DFT results

compound, symmetry, method, result
CsGaO₂, #227, DFT (r2SCAN), theoretical density 5.23 g/cm³
Pb₂Al₂O₅, #15, hybrid DFT (HSE06), calculated Eg^dir 4.19 eV